Calculated properties

1. FeNi(100) surface (space group Fd-3m): PBEsol electron work function 4.71 eV
2. PtHg (space group P4/mmm), (201) surface: r2SCAN electron work function 4.56 eV